According to r2SCAN meta-GGA, Na2MgSn2S6 [C2/m, no. 12] has an electron DOS effective mass of 1.5 m_e, a conduction band effective density of states N_c at room temperature of 4.7e+19 cm⁻³, a splitting between the lowest and second-lowest conduction bands of 0.57 eV, a m_h* of 0.79 m_e, an effective hole mass for density of states calculations of 5.2 m_e and a 300 K effective density of valence-band states N_V of 3e+20 cm⁻³.